Computed values

| Compound | Symmetry | Functional | Result |
|---|---|---|---|
| orthorhombic GaAl₃P₃N | Amm2, orthorhombic | BEEF-vdW | energy of formation -0.52 eV/atom |
| Be4Zn4S7Se | P3m1 | DFT (PBEsol) | energy of formation -0.89 eV/atom |
| Mg2HgSSe2 | P3m1 | HISS+SOC | calculated smallest direct gap 1.816 eV; hole mass (harmonic mean over directions) 0.323 m_e |
| cubic LiHfPtAl | F4̄3m, cubic | DFT (PBEsol) | volume 15.4 Å³/atom |